{"compound": "Fd-3m ScNi2(111) on F-43m ZnTe(110)", "method": "r2SCAN+rVV10", "shortest nearest-neighbor distance across the interface [Å]": 2.30, "interface dipole potential [eV]": -0.222}
{"compound": "film of Ag(001) on scheelite-structured CaMoO₄(001)", "method": "r2SCAN+rVV10", "remark": "this method failed a lab check: a work of adhesion's change between two substrates", "work of separation [J/m²]": 0.500, "work of adhesion Wad (at most 2γ_metal) [J/m²]": 0.504, "contact angle [°]": 128}
{"compound": "La₂O₂Te", "space_group": "I4/mmm, #139", "method": "DFT-HSE06", "theoretical Eg (direct) [eV]": 3.06}
{"compound": "CoSi₂(110) deposited on AlGaN₂(100) [wurtzite (11-20)]", "method": "r2SCAN+rVV10", "shortest nearest-neighbor distance across the interface [Å]": 1.80, "interface dipole potential [eV]": 1.13}